Calculated properties

CsPdH in Cmcm; r2SCAN+rVV10; mean Bader effective charge QB of Cs 0.72 e; mean Bader effective charge QB of Pd -0.40 e; mean Bader effective charge QB of H -0.32 e